Simulation summary

* titanium trisulfide (P21/m), nanosheet, 1 layer: rev-vdW-DF2 E_vac − E_CBM 5.3 eV
* diamond cubic silicon(001) (Fd-3m), 16.3 Å film, hydrogen-capped: DFT-r2SCAN E_vac − E_CBM 3.9 eV
* ordered GeSe0.5Te0.5(010) (Cm), 6.1 Å film: DFT-r2SCAN E_vac − E_CBM 4.3 eV
* gold monobromide (P42/ncm), nanosheet, 3 layers: vdW-DF-cx E_vac − E_CBM 3.9 eV